harmonic transition-state theory on rev-vdW-DF2 run on HCOOH(ads) → HCOO(ads) + H(ads) on Mo(110) at a (CH3)3CN precoverage of 1.7 nm⁻², 1.75 nm² surface supercell (remark: this method missed its lab check on clean surfaces' barriers; any barrier to entering the layer is left out; further bonds break past the saddle) finished: log10(reaction probability per collision from the gas) at 300 °C, site blocking by the layer ignored = 0.0
HSE06 on r²SCAN geometries run on a-Ga2O3, Ga atom (bonded to 4 O; 3.08 Å from the defect) at an O vacancy holding one H (charge -1; as H on metal; the missing O was bonded to 3 Ga; nearest metals Ga at 1.4 Å, Ga at 1.5 Å, Ga at 2.6 Å, Ga at 2.8 Å and Ga at 3.4 Å) (remark: such values missed their lab check; a learned potential made the glass; the structure isn't a minimum in HSE06; metals trap two of the electrons) finished: ⁷¹Ga quadrupolar coupling constant C_Q = 30.4 MHz
r²SCAN+rVV10//rev-vdW-DF2 run on the reaction SiH3Cl* → SiH2Cl* + H* on Si-terminated Mo3Si(110) precovered with 8.9 Cl per nm², 1.35 nm² cell (remark: not checked against measurements) finished: reaction energy for separately adsorbed reactants and products = 0.66 eV
ωB97M-V/SMD//B3LYP-D4 run on Si–N bond cleavage in the silicon nitride cluster model Si(NHSiH3)(NH2)2-NH2 by F⁻ with NH4⁺ in aqueous solution, associative route in 1 M pre-associated etchant with 3 extra explicit solvent waters (remark: this method missed its lab check) finished: Gibbs energy change ΔG for forming the prereaction complex from the separated reactants at 25 °C = 29.2 kJ mol⁻¹, G_rel of the 1st TS (forming Si–F bond, 25 °C, zero at separated reactants) = 36.1 kJ mol⁻¹, ΔG(separated reactants → intermediate adduct) at 25 °C = -18.5 kJ mol⁻¹, ΔG of TS2 vs. separated reactants (Si–N cleavage, 25 °C) = 2.0 kJ mol⁻¹, G_rel of the product complex (25 °C, reference: infinitely separated reactants) = -58.8 kJ mol⁻¹
HSE06-D3(BJ)//r²SCAN+rVV10 run on H-covered Si(001)-2×1, reaction GeH3SiH3(g) + H* → SiH3* + GeH4(g) (exchange with a surface group; the molecule's Si atom gives one of its own H atoms to the leaving group, and takes the surface's) at a surface Ge atom next to Si, 2.36 nm² cell (remark: not checked against measurements) finished: activation energy Ea measured from the adsorbed state = 2.03 eV, energy of the activated complex with the isolated reactants taken as zero = 1.49 eV, reverse energy barrier from the product state before desorption = 2.08 eV, overall activation energy (maximum energy increase from any state to any later state, including desorption) = 2.03 eV
r²SCAN ΔSCF run on amorphous In-Ga-Zn oxide (In:Ga:Zn = 3:1:1), O atom (neighbours In at 2.09 Å (which has 5 O), In at 2.14 Å (5 O), Zn at 2.21 Å (4 O), In at 2.21 Å (5 O); 2.48 Å from the defect) at an O vacancy with one H 2.9 Å away (charge -1; as H on metal; the missing O was bonded to 2 In, 1 Ga and 1 Zn; the metals nearest to the vacant site are Ga at 1.4 Å, In at 2.0 Å, In at 2.2 Å, Zn at 2.4 Å and Ga at 3.2 Å) (remark: not checked against measurements; a learned potential made the glass; the structure isn't a minimum in HSE06; it may ionize in a larger cell; metals trap two of the electrons, and in HSE06 such forms are almost never as stable as charge +1; without the cell's charged background, about 0.2 eV higher per unit of positive charge) finished: ΔEB(O 1s) with respect to the pristine-film O average = -0.28 eV
DD-PBE0 on HSE06 geometries run on wurtzite aluminum nitride (space group P6_3mc), carbon-for-nitrogen substitution adjacent to an yttrium-for-aluminum substitution (C_N–Y_Al), charge 0, spin 1/2, about C3v symmetry, nucleus: Al with 4 N at 1.90 to 1.92 Å, 2.73 Å from the atom with the most spin (remark: the isotropic part lacks core polarization) finished: isotropic ²⁷Al HFCC = -4.75 MHz, b(²⁷Al) = (A∥ − A_iso)/2 = 0.54 MHz
rev-vdW-DF2 run on elementary step cyclo[C(CH2CH3)CH2CH2CH2CH2]* → cyclo[C(CH2CH3)CH2CH2CH2CH]* + H* on the Ir(100) surface (remark: this method missed its lab check) finished: forward barrier Ea,fwd, referenced to the adsorbed reactant = 0.20 eV
rev-vdW-DF2//r²SCAN+rVV10 run on ZrCp(NMe2)3 adsorbed on a free monolayer of MoS2, with one top S in 16 missing, intact molecule, surface coverage 0.72 nm^-2 (remark: not checked against measurements; the gap nearly closes, so it's sensitive to the cell and method) finished: adsorption energy (negative if bound) = -0.82 eV
r²SCAN + T-matrix and Boltzmann transport run on zinc-blende gallium arsenide, gold-for-gallium substitution (Au_Ga), neutral charge state, spin moment 2 μB, defect density 1×10²⁰ cm⁻³ (remark: this method missed its lab check; leaves out scattering by the defect's spin or reorientation; rough, as its electronic state depends on the k-points; sensitive to a small gap between the defect's levels) finished: lattice contribution to the thermal conductivity at 200 K = 21.9 W/m-K, lattice contribution to the thermal conductivity at 400 K = 13.7 W/m-K, lattice contribution to the thermal conductivity at 600 K = 10.0 W/m-K
r²SCAN run on N vacancy with added H near the Al2SiO5/GaN(0001) interface, depth 0.8 Å in the GaN, N-polar (000-1) face against Al2SiO5, interface 2 (remark: one site in one model; the passivant doesn't stay bonded at the defect; includes a wider rearrangement of the stack; its depth differs with its charge; the same calculation in HSE06 missed its lab check) finished: (+2/0) charge transition level above the VBM of GaN = 1.72 eV
r²SCAN run on paratellurite (tellurium dioxide), manganese-for-tellurium substitution (Mn_Te) finished: nearest-neighbor Mn-O distance (charge state +3) = 1.56 Å, manganese displacement from the lattice site in the +3 charge state = 0.56 Å, nearest-neighbor Mn-O distance (charge state +2) = 1.57 Å, manganese displacement from the lattice site in the +2 charge state = 0.44 Å, nearest-neighbor Mn-O distance (charge state 0) = 1.71 Å, manganese displacement from the lattice site in the 0 charge state = 0.33 Å